Computed values

Formula  Space group  Functional  Result
potassium sodium neptunium sulfide (K₂Na₂NpS₄)  C2/m, no. 12  r2SCAN+rVV10  b-axis hole effective mass 2.2 m_0; hole effective mass at 12° from the c* axis 20 m_0; effective mass of holes at 12° to the a-axis 40 m_0
CeCs₂P₂S₇  C2, no. 5  r2SCAN+rVV10  Cs 5p PDOS per atom integrated over occupied states 6.0; occupied Cs 5p band centre relative to the VBM -8.56 eV; Ce 5d PDOS per atom integrated over occupied states 1.7; Ce 4f PDOS per atom integrated over occupied states 1.2; occupied Ce 4f band centre relative to the VBM -0.23 eV; P 3p PDOS per atom integrated over occupied states 2.8
scheelite MoRaO₄  -  HSE  computed energy gap 5.64 eV
Pt₃TeS₈  R3̄m, no. 166  r2SCAN+rVV10 shifted to the HSE06 gap  refractive index at 589 nm (E ⊥ c) 4.07; real part of the refractive index for E ∥ c at 589 nm 3.78
4H-aluminum nitride  -  r²SCAN  Al 3p PDOS per atom integrated over occupied states 0.8; occupied Al 3p band centre relative to the VBM -2.85 eV; N 2p PDOS per atom integrated over occupied states 4.6; occupied N 2p band centre relative to the VBM -2.19 eV
manganese iron copper germanide (MnFeCuGe₂)  Pmma, no. 51  r²SCAN  μ_0M_s 0.80 T; spin polarization of the density of states at the Fermi level -13 %
francium zinc sulfide (Fr₂ZnS₂)  Ibam, no. 72  r2SCAN+rVV10  K/μ 3.12; longitudinal sound velocity v_L 2.48 km s⁻¹; transverse elastic wave velocity v_t 1.17 km s⁻¹; average elastic wave velocity v_m 1.32 km s⁻¹; θ_D 123 K; κ_ph,min 0.26 W/mK
lanthanum manganese boride (La₅Mn₂B₆)  R3̄m, no. 166  r²SCAN  heat of formation -0.37 eV/atom
rhodium tin silicide (Rh₅SnSi)  P4/mmm, no. 123  r²SCAN  wavelength at the reflectance minimum 530 nm; reflectance at the dip minimum 55 %
TiOS  P2₁/m, no. 11  r2SCAN+rVV10  heat of formation -2.35 eV/atom
C₇H₅N₃S₂  P2₁/c, no. 14  r2SCAN+rVV10  effective mass of electrons at an angle of 5° to [101̄] 1.6 m_0; conduction-band effective mass along b 4.3 m_0; effective mass of electrons at an angle of 4° to [101] 4.7 m_0
Ni-Pd-Ga compound NiPd₆Ga₂  Fmmm, no. 69  r²SCAN  maximum local spin magnetic moment μ_spin within a sphere 0.89 Bohr magnetons
Sr-Ni-In compound SrNi₆In₆  Immm, no. 71  r²SCAN  Ni 3d PDOS per atom integrated over occupied states 8.9; normalized first moment of the occupied Ni 3d projected density of states about E_F -1.65 eV; In 5s PDOS per atom integrated over occupied states 1.2; normalized first moment of the occupied In 5s projected density of states about E_F -5.76 eV; In 5p PDOS per atom integrated over occupied states 2.3; normalized first moment of the occupied In 5p projected density of states about E_F -3.39 eV
Y3AuSe2  Immm  HSE  computed energy gap 0.00 eV
CdCu₂SiSe₂S₂  C2, no. 5  r²SCAN  K_0 74 GPa
calcium lanthanum bismuth nitride (Ca₂LaBiN)  P4/mmm, no. 123  r2SCAN+rVV10  electronic density of states N(E_F) with SO coupling 0.45 per eV per atom
thallium strontium zinc fluoride (Tl₃SrZn₂F₉)  P3̄m1, no. 164  r²SCAN  F 2p PDOS per atom integrated over occupied states 5.7; occupied F 2p band centre relative to the VBM -2.57 eV
copper gold germanide (Cu₁₅Au₄Ge)  P4/mmm, no. 123  r²SCAN  450 nm reflectance 56 %; 550 nm reflectance 64 %; 633 nm reflectance 72 %; 650 nm reflectance 74 %
lithium copper ruthenium fluoride (LiCuRuF₆)  Pc, no. 7  r²SCAN  Cu 3d PDOS per atom integrated over occupied states 9.3; occupied Cu 3d band centre relative to the VBM -2.33 eV; Ru 4d PDOS per atom integrated over occupied states 5.9; occupied Ru 4d band centre relative to the VBM -2.77 eV; F 2p PDOS per atom integrated over occupied states 5.6; occupied F 2p band centre relative to the VBM -5.68 eV
Ba3Mg2Bi2Sb2  C2/m  r2SCAN+rVV10  unscreened plasma frequency 0.76 eV; Fermi velocity v_F (rms) 2.79 ×10⁵ m/s; bulk resistivity × electron mean free path 258 ×10⁻¹⁶ Ω m²; minimum unscreened plasma frequency 0.25 eV; highest plasma frequency ω_p in any direction 0.99 eV; resistivity × MFP along the best axis 157 ×10⁻¹⁶ Ω m²
Ti-Ir-Ga compound Ti₃Ir₂Ga  P4/mmm, no. 123  r²SCAN  unscreened plasma frequency 3.53 eV; Fermi velocity v_F (rms) 3.48 ×10⁵ m/s; bulk resistivity × electron mean free path 14.8 ×10⁻¹⁶ Ω m²; minimum unscreened plasma frequency 2.16 eV; highest plasma frequency ω_p in any direction 4.05 eV; resistivity × MFP along the best axis 11.0 ×10⁻¹⁶ Ω m²
NiAl₂O₄ (nickel aluminum oxide)  Imma, no. 74  r2SCAN+U  m_e* 5.00 m_0
MgSrAsI  R3̄m, no. 166  r2SCAN+rVV10 shifted to the HSE06 gap  refractive index at 589 nm (E ⊥ c) 2.54; real part of the refractive index for E ∥ c at 589 nm 2.49
calcium iodide (CaI₄)  P1̄, no. 2  r2SCAN+rVV10  computed energy gap 1.58 eV
hafnium cobalt nickel phosphide (Hf₄CoNiP₂)  Pm, no. 6  r²SCAN  unscreened plasma frequency 2.54 eV; Fermi velocity v_F (rms) 2.76 ×10⁵ m/s; bulk resistivity × electron mean free path 22.6 ×10⁻¹⁶ Ω m²; minimum unscreened plasma frequency 2.04 eV; highest plasma frequency ω_p in any direction 2.91 eV; resistivity × MFP along the best axis 18.3 ×10⁻¹⁶ Ω m²
CaNb2O4  Pbcm  GW (G0W0 from r2SCAN)  computed energy gap 2.09 eV
NdMg2Ag  Fm-3m  r²SCAN  wavelength at the reflectance minimum 630 nm; reflectance at the dip minimum 43 %
Co3P2  P-4m2  r²SCAN  closest Co–P contact distance 2.14 Å
lead zinc chloride (Pb₂ZnCl₆)  C2/c, no. 15  r2SCAN+rVV10  computed minimum direct band gap with spin-orbit coupling 3.36 eV
NbMo3  P4/mmm  r²SCAN  real relative permittivity (n² − k²) at 633 nm -2.6; imaginary part of the dielectric constant at a wavelength of 633 nm 29
yttrium indium aluminum selenide (YIn₂AlSe₆)  C2/c, no. 15  r2SCAN+rVV10  V_zz at the Al nucleus -1.49 ×10²¹ V/m²; η_Q(Al) 1; magnitude of the Al quadrupole coupling constant 5.28 MHz; maximum aluminum nuclear quadrupole resonance (NQR) frequency 1.40 MHz
Cu15Si4-type Li₁₅Ge₄  -  r²SCAN  interband part of Im ε(ω) at a photon energy of 0.5 eV 18; interband part of Im ε(ω) at a photon energy of 0.75 eV 13; interband part of Im ε(ω) at a photon energy of 1 eV 11; interband part of Im ε(ω) at a photon energy of 1.25 eV 12; interband part of Im ε(ω) at a photon energy of 1.5 eV 17; interband part of Im ε(ω) at a photon energy of 2 eV 12